| formula | symmetry | case | theory | volume [Å³ per atom] |
|---|---|---|---|---|
| InGa$_3$P$_3$Sb | P3m1 | pressurized to 1 GPa | r2SCAN meta-GGA | 23.4 |
| In$_2$Al$_4$P$_5$As | P3m1 | - | GFN1-xTB (tight binding) | 23.1 |